Computed values

- Cs₂ThBr₅Cl in I4mm: r2SCAN+rVV10 phonon cutoff frequency 289 cm^-1, maximum longitudinal phonon frequency at the Gamma point 289 cm^-1, phonon band centre 87 cm^-1, T_D derived from the average phonon frequency 166 K, max. phononic bandgap width 64 cm^-1, phonon zero-point energy E_ZP 16.1 meV atom⁻¹
- SrCu2Ga in R-3m: DFT-r2SCAN phonon cutoff frequency 250 cm^-1, phonon band centre 132 cm^-1, T_D derived from the average phonon frequency 254 K, max. phononic bandgap width 7 cm^-1, phonon zero-point energy E_ZP 24.6 meV atom⁻¹, specific heat c_v at 298 K 0.337 kJ/(kg K)
- Ga₃AsTeSe₂ in Cm, at 600 K: r2SCAN+rVV10 lattice contribution to the thermal conductivity 3.1 W/mK, isotopically pure κ_ph 3.1 W/mK, lattice thermal conductivity κ_L for 100 nm grains 2.2 W/mK, lattice thermal diffusivity 1.9 mm²/s, isochoric volumetric heat capacity 1.60 MJ/(m³ K), anharmonic phonon line width in % of frequency (heat-capacity-weighted average) 2.2
- Ag₂ZnSiO₄ in I4̄: DFT-r2SCAN highest figure of merit for piezoelectric energy harvesting 6.2 GPa
- stannic selenide in Fd3̄m, mobile electrons: HSE06 + spin-orbit coupling thermopower at 900 K for a doping level of 1e+18 cm⁻³ -405 μV K⁻¹, thermopower at 900 K for a doping level of 1e+19 cm⁻³ -397 μV K⁻¹, thermopower at 900 K for a doping level of 1e+20 cm⁻³ -212 μV K⁻¹, thermopower at 900 K for a doping level of 1e+21 cm⁻³ -68 μV K⁻¹
- Mg4VO5 in I4/m: r2SCAN+U u_rms of Mg along c at 298 K 0.064 Å, root-mean-square displacement of magnesium perpendicular to the c axis at 298 K 0.063 Å, u_rms of V along c at 298 K 0.052 Å, root-mean-square displacement of vanadium perpendicular to the c axis at 298 K 0.054 Å, u_rms of O along c at 298 K 0.064 Å, root-mean-square displacement of oxygen perpendicular to the c axis at 298 K 0.063 Å
- Ga₅As₂PS₃ in Pmm2: DFT-r2SCAN refractive index n_a (E ∥ a) 2.797, refractive index n_b (E ∥ b) 2.721, n_c 2.759
- Mg3ZnO4 in P4/mmm, electrons: r2SCAN + spin-orbit coupling maximum PF/τ at 300 K 2.4 ×10¹⁰ W/(m K² s), maximum PF/τ at 600 K 6.7 ×10¹⁰ W/(m K² s), maximum PF/τ at 900 K 12 ×10¹⁰ W/(m K² s)
- Na₃Y₃(BO₃)₄ in P6₃mc: DFT-r2SCAN (remark: signs depend on the cell's orientation) piezoelectric strain constant d15 -0.4 pC/N, piezoelectric strain constant d31 -1.3 pC/N, piezoelectric strain constant d33 7.3 pC/N
- BaAl₄O₇ in Pmn2₁, at 600 K: DFT-r2SCAN lattice contribution to the thermal conductivity 1.8 W/mK, isotopically pure κ_ph 1.8 W/mK, lattice thermal conductivity κ_L for 100 nm grains 1.8 W/mK, lattice thermal diffusivity 0.67 mm²/s, isochoric volumetric heat capacity 2.71 MJ/(m³ K), anharmonic phonon line width in % of frequency (heat-capacity-weighted average) 4.7
- niobium gallium carbide MAX phase: DFT-r2SCAN mean Nb on-site force constant 272 N/m, mean Ga on-site force constant 98 N/m, mean C on-site force constant 254 N/m
- C₁₈H₂₄CdN₁₀O₆ in P1̄, mobile electrons: HSE06 + spin-orbit coupling (remark: The electrons are so heavy that they may hop rather than move in bands, which the calculation assumes) maximum PF/τ at 300 K 1.3 ×10¹⁰ W/(m K² s), maximum PF/τ at 600 K 0.95 ×10¹⁰ W/(m K² s), maximum PF/τ at 900 K 0.69 ×10¹⁰ W/(m K² s)